Computed values

* low-density a-SiO2, one Ne atom, at one cell's bottleneck, centred 3.08 Å from the nearest atom of the undisturbed glass, closest contact Ne to O 3.08 Å: r2SCAN on r2SCAN+rVV10 geometries (remark: not checked against measurements; the glass is a bond-switching model; the barrier is only a lower bound for its path; a lower path may be missing; the top is approximate, as no saddle converged) permeation activation energy E_P (maximum along the most favorable pathway through the glass, measured from the free gas) -0.03 eV, migration barrier from the lowest-energy site to the highest saddle point on the most favorable path through the glass 0.03 eV